Simulation summary

Ir₅Rh₄ [I4/mmm]; DFT-r2SCAN; interband ε2 (0.5 eV): 203; interband ε2 (0.75 eV): 85; interband ε2 (1 eV): 58; interband ε2 (1.25 eV): 48; interband ε2 (1.5 eV): 44; interband ε2 (2 eV): 38